With r2SCAN, we obtain for Al2HfN3 in P-3m1 a crystal density of 6.83 g/cc, a cohesion energy of 6.10 eV/atom and a total DOS at the Fermi energy of 0.10 per eV per atom.
With r2SCAN+rVV10, we obtain for TiMn3RuP4 in P2_1/m a crystal density of 5.99 g/cc, a formation energy ΔEcp relative to the most competing phases of 72 meV per atom, a cohesion energy of 4.74 eV/atom and a total DOS at the Fermi energy of 0.60 per eV per atom.
With r2SCAN, we obtain for MnPdAl in P6_3/mmc a largest local moment of 3.95 μ_B, a Js of 1.05 T, a magnitude of the spin polarisation P at the Fermi energy of 1 % and an energetic preference for ferromagnetism over the lowest-lying alternative ordering of 42 meV per magnetic atom.
With r2SCAN, we obtain for SrReO3 in Cmc2_1 a net magnetization of 0.60 μB per atom.
With G0W0@HSE06, we obtain for TlCd5O(OH)6F5 in Pm (start: HSE06) a lowest direct QP gap from one-shot GW starting from HSE06 of 3.65 eV and a smallest vertical gap relative to the band gap Eg, both from HSE06-based G₀W₀ of 0.01 eV.
With r2SCAN, we obtain for Ti3CrC in P2_1/m a V/N of 14.0 Å³ per atom.
Calculations on SrLa3SbSe4 in R3 with r2SCAN+rVV10 yield a crystal density of 5.96 g/cc, a formation energy ΔEcp relative to the most competing phases of 66 meV per atom and a cohesion energy of 5.26 eV/atom.
Calculations on CuGaO3 in C2/c with r2SCAN yield a ΔHf of -1.31 eV/atom.
With r2SCAN, we obtain for V5Ru2Pt3 in Cmmm a V/N of 14.0 Å³ per atom.
With r2SCAN, we obtain for TaW in Fd-3m a net magnetization of 0.00 μB per atom.
Calculations on CaMnNbN3 in Cc with r2SCAN yield a V/N of 14.6 Å³ per atom.
With PBEsol, we obtain for Tl2SnS2 in P-3m1 a V/N of 26.8 Å³ per atom.
Calculations on KNaVMoO6 in P4/nmm with HSE06 yield a theoretical direct band gap of 0.87 eV.
Calculations on a (111)-oriented Mo4CP2 surface in Pbam with r2SCAN yield a work function of 4.35 eV.
Calculations on Mg2CdBi2 in P2/m with r2SCAN+rVV10 yield a V/N of 27.8 Å³ per atom.
Calculations on NiSiBO4 in I-4 with r2SCAN+U yield a largest local moment of 0.93 μ_B, a Js of 0.17 T and an energetic preference for ferromagnetism over the lowest-lying alternative ordering of 1 meV per magnetic atom.
With r2SCAN, we obtain for Sr2VO4F in P-1 a V/N of 15.3 Å³ per atom.
Calculations on CSb7 in P-3m1 with r2SCAN+rVV10 yield a V/N of 28.3 Å³ per atom.
Calculations on Li2Zn6MnFeO8(CO3)2 in P1 with r2SCAN+U yield a V/N of 11.2 Å³ per atom.
With r2SCAN, we obtain for MnCu2 in Pbcm a ΔHf of -0.03 eV/atom.
With r2SCANh, we obtain for germylpotassium (KGeH3) in Pnma a net magnetization of 0.00 μB per atom.
Calculations on YMnTe3 in Cmcm with r2SCAN+rVV10 yield a ΔHf of -1.04 eV/atom.
In the lab, Ga2O3 (corundum, R-3c) shows a density of 6.44 g/cm³ (calculated from unit cell). In the lab, Ga2O3 (β, monoclinic, C2/m) shows a cohesive energy of 4.9031 eV per atom (0 K). With r2SCAN+rVV10, we obtain for gallia (Ga2O3) in Pnma (spin polarization neglected) a crystal density of 5.76 g/cc and a cohesion energy of 4.98 eV/atom.
Calculations on Na2GaBO4 in P2_1/c with r2SCAN yield a ΔHf of -2.19 eV/atom.
With PBEsol+DMFT at 600 K, paramagnetic, we obtain for VSi17N24 in Pm (double counting: following, bands: pbesol, kelvin: 600) an Eg (DMFT, paramagnetic) of 0.0 eV, a largest persistent on-site moment along one axis in the paramagnetic DMFT solution of 0.90 μ_B and a largest equal-time local moment along one axis in DMFT of 1.70 μ_B.
With r2SCAN, we obtain for TiTa2Co9 in P63/mmc (no spin) a crystal density of 11.33 g/cc, a cohesion energy of 5.32 eV/atom and a total DOS at the Fermi energy of 0.753 per eV per atom.
Calculations on SnSb2O7 in C2/c with r2SCAN+rVV10 yield a crystal density of 6.81 g/cc, a formation energy ΔEcp relative to the most competing phases of -5 meV per atom and a cohesion energy of 4.54 eV/atom.
With r2SCAN+rVV10, we obtain for GaSnTaS5 in P-1 a theoretical direct band gap of 1.13 eV.
Calculations on Cs3GeTeS3 in C2/m with r2SCAN yield a net magnetization of 0.00 μB per atom.
Calculations on magnesium tetraborate (MgB4O7) in Ama2 with G0W0@r2SCAN, before the exciton yield a theoretical G₀W₀ quasiparticle gap (excitonic effects neglected) of 10.68 eV.
Calculations on BaHg2(AsO4)2 in R-3 with r2SCAN yield a crystal density of 7.37 g/cc, a formation energy ΔEcp relative to the most competing phases of 30 meV per atom and a cohesion energy of 3.86 eV/atom.
With r2SCAN, we obtain for Fe2Ga3Al5 in Fmm2 a largest local moment of 0.91 μ_B, a Js of 0.00 T, a magnitude of the spin polarisation P at the Fermi energy of 0.00 % and an energetic preference for ferromagnetism over the lowest-lying alternative ordering of -6 meV per magnetic atom.